First-principles data

- reaction Rh(C2H4)2(acac)* + O* → Rh(C2H4)2* + CH3C(O)2CHC(CH3)O* on Rh(211) precovered with 7.9 O per nm², 1.78 nm² cell, acac: acetylacetonate: optB88-vdW//rev-vdW-DF2 (remark: the same calculation in rev-vdW-DF2 missed its lab check on clean surfaces' barriers; the surface itself rearranges; the layer rearranges into a higher form than its reference, and a lower one may exist; the barrier may be too high, as the path starts above the reactants' lowest state; only an estimate, as no saddle converged) E$_{TS}$ − E$_{IS}$, with the reactants adsorbed separately as the initial state 3.05 eV